Calculated properties

Q: What does r²SCAN+rVV10//rev-vdW-DF2 give for CN on the Ni-terminated (100) surface of δ-Ni$_{2}$Si (axes b < a < c) bearing 7.6 Si atoms per nm² (supercell area of 1.05 nm²) (remark: the same calculation in rev-vdW-DF2 missed its lab check on clean surfaces)?
A: The ΔE$_{f}$ (vs. CH$_{4}$(g), NH$_{3}$(g), H$_{2}$(g)) is 2.89 eV and the E$_{ads}$ − E$_{ads}$(clean surface), positive if weaker is 0.77 eV.

Task: estimate the r²SCAN+rVV10//rev-vdW-DF2 result for F-precovered Rh(111) (9.9 F per nm²) with adsorbed CH$_{3}$CHI (supercell area of 1.01 nm²) (remark: the same calculation in rev-vdW-DF2 missed its lab check on clean surfaces; an adsorbed state may be short-lived; the slab's lower magnetic state isn't used).
Answer: ΔE$_{f}$ (vs. CH$_{4}$(g), HI(g), H$_{2}$(g)) 0.13 eV

Q: What does r²SCAN+rVV10//rev-vdW-DF2 give for CH3C(CH3)OH adsorbed on Pt(111) (remark: the same calculation in rev-vdW-DF2 missed its lab check)?
A: The ΔE$_{f}$ (vs. CH$_{4}$(g), H$_{2}$O(g), H$_{2}$(g)) is 1.64 eV.

Q: What does optB88-vdW//rev-vdW-DF2 give for Al(N(CH3)2)(Me-amd) adsorbed on Al-terminated NiAl(100) (Me-amd: N,N'-dimethylacetamidinate) (remark: the same calculation in rev-vdW-DF2 missed its lab check)?
A: The E$_{f}$ (vs. Al(s), CH$_{4}$(g), NH$_{3}$(g), H$_{2}$(g)) is 1.74 eV.

Task: estimate the DFT-HSE06 result for O interstitial in an amorphous In-Ga mixed oxide (In:Ga = 1:5 by moles of metal) (at a site where it rests at charge 0 as a peroxide ion, with O bonded to Ga at 1.86 Å, Ga at 2.35 Å, and O bonded to Ga at 2.04 Å, Ga at 2.19 Å, In at 2.32 Å, Fermi level at the conduction band minimum, against ½O2) (remark: a learned potential made the glass; not checked against measurements, and a related check on crystals missed; one site in one model; includes a lasting rearrangement of the glass).
Answer: charged-state formation energy (q = 0) 0.85 eV and charged-state formation energy (q = -2) -1.89 eV

Q: What does DFT-r2SCAN give for H interstitial (H_i) near the interface, o-Hf$_{0.5}$Zr$_{0.5}$O$_{2}$(100) on a-Al$_{2}$O$_{3}$ (1.4 Å into the amorphous Al2O3 from interface 1, bonded to 1 O at charge +1, bonded to 1 Hf + 1 Zr at charge -1, Fermi level at the VBM of orthorhombic Hf0.5Zr0.5O2, against H2 molecules) (remark: one site in one model; its depth differs with its charge; not checked against measurements)?
A: The ΔH$_{f}$ (q = +1) is -2.86 eV and the ΔH$_{f}$ (q = -1) is 4.00 eV.

Task: estimate the DFT-HSE06 result for V_Si near the interface of HfO$_{2}$/SiO$_{2}$ on Si(110) (d = 6.5 Å into Si, interface 1, upper Si (110)/SiO$_{2}$, 4 Si neighbours bonded to the site, E$_{F}$ = VBM(Si), referenced to Si) (remark: one site in one model; a nearby site is lower; a lower state of another sort isn't counted; a broken-symmetry spin state; not checked against measurements).
Answer: ΔH$_{f}$ (q = 0) 3.62 eV

Q: What does RPBE//rev-vdW-DF2 give for Hf(N(CH$_{3}$)$_{2}$)4(NH$_{2}$) on an Hf/N-terminated HfN(100) slab (remark: the same calculation in rev-vdW-DF2 missed its lab check)?
A: The E$_{f}$ (vs. Hf(s), CH$_{4}$(g), NH$_{3}$(g), H$_{2}$(g)) is 6.27 eV.

Task: estimate the DFT-HSE06 result for H at an interstitial site near the interface of nitrided SiO$_{2}$ on 4H-SiC(11$\bar{2}$0) (0.2 Å into the 4H-SiC from interface 1, bonded to 1 N at charge +1, bonded to 1 Si at charge -1, Fermi level at the VBM of 4H-SiC, against H2 molecules) (remark: one site in one model; not checked against measurements).
Answer: ΔH$_{f}$ (q = +1) -1.45 eV, ΔH$_{f}$ (q = 0) 2.61 eV and ΔH$_{f}$ (q = -1) 3.81 eV

Task: estimate the r²SCAN+rVV10//rev-vdW-DF2 result for cyclo-C(CCH$_{2}$)CCHCHCH adsorbed on the Co/Si-terminated CoSi$_{2}$(110) surface (remark: the same calculation in rev-vdW-DF2 missed its lab check).
Answer: energy of formation from CH$_{4}$(g) and H$_{2}$(g) 8.30 eV

Task: estimate the RPBE//rev-vdW-DF2 result for SiCl on the Si-terminated tetragonal WSi$_{2}$(112) surface at an initial O coverage of 12.1 atoms/nm² (supercell area of 1.24 nm²) (remark: the same calculation in rev-vdW-DF2 missed its lab check on clean surfaces; the surface itself rearranges; the layer rearranges into a higher form than its reference, and a lower one may exist; an adsorbed state may be short-lived; may include a further rebuilding of the surface).
Answer: ΔE$_{f}$ (vs. SiH$_{4}$(g), HCl(g), H$_{2}$(g)) 0.05 eV and E$_{ads}$ − E$_{ads}$(clean surface), positive if weaker 0.70 eV

Q: What does optB88-vdW//rev-vdW-DF2 give for C2 adsorbed on the Ir (100) facet (remark: the same calculation in rev-vdW-DF2 missed its lab check)?
A: The energy of formation from CH$_{4}$(g) and H$_{2}$(g) is 3.07 eV.

Task: estimate the rev-vdW-DF2 result for cyclo[CH(SiCl2)CHCHCHCH] adsorbed on Si/Ti-terminated Ti5Si3(0001) (remark: this method missed its lab check; the program warned about an electronic state; some starts fell apart, so it may be short-lived).
Answer: formation energy referenced to gas-phase HCl, SiH$_{4}$, CH$_{4}$ and H$_{2}$ 1.12 eV

Q: What does RPBE//rev-vdW-DF2 give for AlCl3I adsorbed on Al/Cu-terminated θ-CuAl2(101) (remark: the same calculation in rev-vdW-DF2 missed its lab check; some starts fell apart, so it may be short-lived)?
A: The E$_{f}$ (vs. Al(s), HCl(g), HI(g), H$_{2}$(g)) is -4.14 eV.

Task: estimate the optB88-vdW//rev-vdW-DF2 result for Al(N(CH3)2)(acac) adsorbed on Al/Ru-terminated RuAl(110) (acac: acetylacetonate) (remark: the same calculation in rev-vdW-DF2 missed its lab check).
Answer: formation energy w.r.t. Al(s) + CH$_{4}$(g) + H$_{2}$O(g) + NH$_{3}$(g) + H$_{2}$(g) 2.31 eV

Task: estimate the rev-vdW-DF2 result for Al(dmap)Cl adsorbed on Al/Cu-terminated η2-CuAl(001) (axes b < c < a) (dmap: 1-dimethylamino-2-propoxide) (remark: this method missed its lab check).
Answer: E$_{f}$ vs. Al(s), CH$_{4}$(g), H$_{2}$O(g), NH$_{3}$(g), HCl(g) and H$_{2}$(g) 0.10 eV